DFT results

Cl guest atoms at the symmetric (11-22)[1-100] tilt boundary of hcp Ru, 1.06 solute atoms per nm²; RPBE (remark: the same calculation in r2SCAN missed its lab check); min. E_seg, E(most stable segregation site) − E(most stable site in bulk Ru): -0.81 eV